First-principles data

| compound | case | method | remark | shear soliton width (Frenkel-Kontorova model) [nm] |
|---|---|---|---|---|
| parallel GaS bilayer along the AbbA BccB → AbbA CaaC sliding path | biaxial strain ε = +2%, site order: bottom to top, uppercase = anion | DFT-LDA | the same calculation in r2SCAN+rVV10 missed its lab check | 4.00 |